Simulation summary

| Crystal | Symmetry | Case | Theory | Remark | Result |
|---|---|---|---|---|---|
| tetragonal NiCo2Te4 | I41/amd | neutral nickel self-interstitial (Ni_i), 28 atoms per supercell, pure elements as reference | DFT-LDA | doubtful: it includes the strain energy of another functional's geometry | ΔE_f 0.3 eV |
| monoclinic Sc4As2SeS | P2/m | - | r2SCAN-L | - | density of electronic states g(E) within roughly 0.4 eV on either side of the Fermi level 0.420 states/eV per atom |
| Co3Pt2Cu3 | Pmmm | Zn substituting for Cu (next to 6 Co, 2 Cu and 4 Pt), 1 in 12 | DFT (r2SCAN) | - | density of electronic states g(E) within roughly 0.4 eV on either side of the Fermi level 0.492 states/eV per atom; spin polarization near E_F -53.35 %; net spin magnetic moment per cell 26.59 Bohr magnetons; maximum spin magnetic moment on a single atom 2.119 Bohr magnetons |
| orthorhombic WPt6Cu5 | Cmmm | - | DFT (r2SCAN) | - | lattice parameter a 3.915 Å; b-axis lattice constant 11.75 Å; unit cell dimension c 7.231 Å; ρ 16.70 g cm⁻³; average nearest-neighbor distance 2.655 Å; average distance d_avg from Pt to the 12 nearest atoms 2.699 Å |